Computed values

According to HSE06, Mn2(PO4)Cl (space group Pna2_1) has a computed min. direct gap of 5.15 eV.